Simulation summary

HCOOH adsorbed on GaN(0001), with NH2 on three in four of the top Ga atoms and NH3 on the rest, coverage 0.95 per nm², reacted: split into CHO2 (unbound) and H (on N), 1 O-H bond opened
functional: HSE06-D3//r²SCAN+rVV10
remark: not checked against measurements; the slab has an unscreened polarization field; other products may be lower
reactive adsorption energy from the gas (negative if exothermic): -0.86 eV